Computed values

Task: estimate the DFT-r2SCAN result for the fcc Ti (001) surface (8.2 Å film).
Answer: density of states within about 0.2 eV of the Fermi level 1.389 states/eV per atom

Task: estimate the PET-MAD-S 1.6 (machine-learned potential) result for cubic In4 P3 Sb1 (space group P-43m, No. 215).
Answer: formation energy -0.29 eV/atom

Task: estimate the HSE06@PBE result for monoclinic Cd4 S1 Te3 (space group Pm, No. 6).
Answer: calculated band gap 1.11 eV

Q: What does PET-OMat-S (machine-learned potential) give for Sb_{Se} in hexagonal Mo2 Se1 Te3 (space group P-6m2, No. 187) (1 in 6) (remark: doubtful: it includes the strain energy of another functional's geometry)?
A: The substitution energy is 1.72 eV.

Q: What does PW91 give for the monoclinic HfO2 (001) surface (5.2 Å film)?
A: The ionization energy is 6.99 eV.

Task: estimate the MACE-MPA-0 (machine-learned potential) result for the orthorhombic Al1 B2 P3 (110) surface (space group Cmc21, No. 36) (5.2 Å film).
Answer: surface energy 0.81 J/m2

Q: What does DFT-r2SCAN give for marcasite-type FeP2?
A: The lattice constant a is 4.924 Å, the lattice constant b is 5.630 Å, the lattice constant c is 2.716 Å, the density is 5.196 g/cm³, the mean distance to the nearest neighbour is 2.236 Å and the shortest distance between two atoms is 2.234 Å.
Measurements on it find a = 4.99 Å (oP6, on the paper's own axes) and a density of 5.12 g/cm³ (X-ray).

Q: What does DFT-PBE give for the β-LiPb (110) surface (space group Pm-3m, No. 221) (17.6 Å film)?
A: The surface energy is 0.46 J/m2.